Compound & Symmetry & System & Functional & Remark & Onset of the high-absorption region (α ≥ 10/μm) [eV] & Spectral reflectance at 589 nm [%] & Refractive index at a wavelength of 589 nm & Extinction coefficient at 589 nm & Refractive index at a wavelength of 193 nm & Extinction coefficient at 193 nm & expt. \\
\hline
YGeTaO6 & P312 & -1% biaxial strain in the (0001) plane & HSE06 & - & 5.856 & 10.94 & 1.989 & 0.000 & 2.764 & 0.703 & - \\
Y3GaO6 & Cmc21 & at 10 GPa & r2SCAN & - & 5.477 & 11.14 & 2.002 & 0.000 & 2.531 & 0.500 & - \\
InB3N2P2 & Pmm2 & +3% biaxial strain in the (010) plane & r²SCAN+rVV10 & - & 1.059 & 33.10 & 3.009 & 1.385 & 2.706 & 0.697 & - \\
orthorhombic Cd$_5$ZnSTe$_5$ & Pmm2 & - & evGW0@r²SCAN & - & 2.989 & 24.32 & 2.937 & 0.155 & 1.817 & 1.953 & - \\
tetragonal Sr$_2$FeAsO$_6$ & I4/m & ferromagnetic (101) sheets with alternating magnetization & HSE06 & - & 4.089 & 15.78 & 2.318 & 0.000 & 1.715 & 0.827 & - \\
orthorhombic YbI$_2$ & Pnnm & shear strain of +1.8% between the [001] and [100] directions & HSE06 & - & 5.547 & 10.41 & 1.952 & 0.000 & 2.713 & 1.060 & - \\
trigonal SiC & P3m1 & -2% strain applied along the [1$\bar{1}$00] axis & B1WC & - & 5.630 & 18.98 & 2.544 & 0.000 & 3.725 & 0.631 & unstrained SiC (phase not stated): refractive index = 2.65 (visible) \\
AlHf2NbO8 & I-4m2 & -0.8% biaxial strain in the (001) plane & DD-RSH-CAM & - & 6.704 & 10.30 & 1.945 & 0.000 & 2.396 & 0.084 & - \\
rhombohedral MnPb$_3$O$_8$ & R$\bar{3}$m & - & BEEF-vdW & doubtful: it relaxed to a cell whose proportions differ from the given one's by over 8% & 1.826 & 30.21 & 3.233 & 0.782 & 1.582 & 0.846 & - \\
Ca2HfGeO6 & I4/m & - & MS2 & - & 5.808 & 12.00 & 2.060 & 0.000 & 2.886 & 1.155 & - \\
cubic perovskite PbSnO$_3$ & - & - & HSE06 & - & 4.766 & 15.21 & 2.278 & 0.000 & 2.096 & 1.601 & - \\
KSc2NbO6 & R3 & - & PBEsol & - & 3.797 & 15.99 & 2.333 & 0.000 & 2.016 & 1.254 & - \\
orthorhombic ordered Li$_4$Sn$_{0.5}$Ge$_{0.5}$O$_4$ & Amm2 & - & r2SCAN & - & 4.605 & 7.711 & 1.769 & 0.000 & 1.904 & 0.313 & - \\
Mg2Ge5ZnO8 & P4mm & - & B3LYP & - & 4.311 & 14.88 & 2.256 & 0.000 & 2.547 & 1.328 & - \\
hexagonal YLiO$_2$ & P6$_3$/mmc & - & TASK & - & 6.697 & 6.339 & 1.673 & 0.000 & 2.103 & 0.093 & - \\
PbZrO3 & R-3c & +4.5% shear strain between [1-100] and [0001] & TASK & - & 4.805 & 15.44 & 2.295 & 0.000 & 2.885 & 1.464 & unstrained PbZrO3 (Pbam): refractive index = 2.16 (at 589 nm, least principal value) \\